Simulation summary

Task: estimate the B3LYP-D4/C-PCM result for the fourth transition state in the aqueous cleavage of the Si-O bond of SiF3-OSi(OH)3 (a cluster model of SiO2) by water (helped by H3PO4) (3 further explicit waters, etchant at 1 mol/L, associative path; at this point: Si-O breaks).
Answer: d(Si–O) for the bond to the leaving group 2.873 Å and abs(ν_imag) 46 cm^-1